DFT results

| compound | space group | case | theory | remark | result |
|---|---|---|---|---|---|
| MnCoPtNi | #99 | - | GGA-PBE | - | average DOS within approximately ±0.4 eV of the Fermi level 1.163 states/eV per atom; spin polarization around the Fermi energy -38.10 %; largest local spin magnetic moment μ_spin 3.253 μ_B |
| TaNbC2 | #51 | - | LAK | - | average DOS within approximately ±0.4 eV of the Fermi level 0.352 states/eV per atom |
| ZrVSiGe | #25 | - | MS2 | - | average DOS within approximately ±0.4 eV of the Fermi level 0.740 states/eV per atom |
| Nb2CN | #129 | - | GGA-PBE | - | average DOS within approximately ±0.4 eV of the Fermi level 0.409 states/eV per atom |
| Cr2RhCo | Fm-3m | - | RPBE | - | average DOS within approximately ±0.4 eV of the Fermi level 1.077 states/eV per atom; spin polarization around the Fermi energy 76.76 %; largest local spin magnetic moment μ_spin 2.203 μ_B |
| Hf2Zn | I4/mmm | - | GGA-PBEsol | - | average DOS within approximately ±0.4 eV of the Fermi level 0.743 states/eV per atom |
| Ba4BiSb | #107 | 1 + 1 superlattice | r²SCAN | - | average DOS within approximately ±0.4 eV of the Fermi level 0.543 states/eV per atom |
| Ta3Nb3As2P4 | Imm2 | 1 + 1 superlattice | GGA-PBE | - | average DOS within approximately ±0.4 eV of the Fermi level 0.239 states/eV per atom |
| NbWS4 | #187 | - | GFN1-xTB (tight binding) | - | average DOS within approximately ±0.4 eV of the Fermi level 0.491 states/eV per atom |
| Pt | - | - | TPSS | doubtful | average DOS within approximately ±0.4 eV of the Fermi level 1.510 states/eV per atom |
| PtPdSiGe | Pmc21 | 1 + 1 superlattice | optB86b-vdW | - | average DOS within approximately ±0.4 eV of the Fermi level 0.277 states/eV per atom |
| CrFeTe2 | Pmmn | 2 + 2 superlattice | GGA-PBEsol | - | average DOS within approximately ±0.4 eV of the Fermi level 1.040 states/eV per atom; spin polarization around the Fermi energy -26.98 %; largest local spin magnetic moment μ_spin 2.931 μ_B |